Calculated properties

HISS predicts that a missing oxygen atom near the interface of o-Hf0.5Zr0.5O2(100) on a-SiO2 (5.0 Å into the amorphous SiO2 from interface 1, total charge 0, reaction: Si-Si + H2O → Si-OH + H-Si) (remark: one path at one site in one model; may include a change elsewhere in the stack; the products have a lower arrangement; the start differs between HSE06 and r2SCAN; not checked against measurements) has a total-energy change from initial to final state of -1.10 eV.

HISS predicts that regular O atom near the a-HfO2/a-InGaZn4O7 interface (5.5 Å into the amorphous HfO2 from interface 2, total charge +1, reaction: among the atoms of O-H, a step that breaks O-H, O-Hf, Hf-H and Hf-O and forms Ga-O, O-Hf, O-Hf, Hf-O, Hf-O, Hf-O and O-H) (remark: one path at one site in one model; an end point may not be fully relaxed; not checked against measurements) has a total-energy change from initial to final state of -1.35 eV.

HISS gives O-vacancy defect near the interface of an amorphous SiO2 film on amorphous InGaZnO4 (model #2) (6.6 Å into the amorphous InGaZnO4 from interface 1, total charge +2, reaction: H in the O vacancy + H on a nearby anion → the vacancy + H2) (remark: one path at one site in one model; the end is hardly a minimum; the reactants have a lower arrangement; not checked against measurements) a total-energy change from initial to final state of 1.61 eV.

r2SCAN predicts that ordinary Ga–O bond in the vicinity of the interface of amorphous HfO2 on amorphous InGaZnO4 (1.4 Å into the amorphous InGaZnO4 from interface 1, total charge 0, reaction: among the atoms of Ga-O + H2, a step that breaks Ga-H, Ga-H and O-H and forms Ga-H, Ga-H and O-H) (remark: one path at one site in one model; not checked against measurements) has a total-energy change from initial to final state of -0.41 eV.